DFT results

Compound, Symmetry, Case, Method, Computed bandgap energy [eV]
Ir2Pt, I4/mmm, "(100) surface, 9.6 Å film", HSEsol+SOC, 0.00